NiFe₃Cr₂P₆O₂₄ in P1, triclinic / r2SCAN+U / average net Bader charge per Ni atom 1.62 e / average net Bader charge per Fe atom 2.04 e / average net Bader charge per Cr atom 2.01 e / average net Bader charge per P atom 3.90 e / average net Bader charge per O atom -1.46 e
RaRb₂O₂ in P2₁/c, monoclinic / r2SCAN+rVV10 / average Bader volume of Rb 27.5 Å3 / average Bader volume of Ra 31.3 Å3 / average Bader volume of O 20.8 Å3